Computed values

Formula, Functional, Energy per unit interface area [J/m^2]
GaN(10-10)–PtSn interface, DFT (r2SCAN), 1.65
3C-SiC(100)–VPt interface, DFT (r2SCAN), 1.14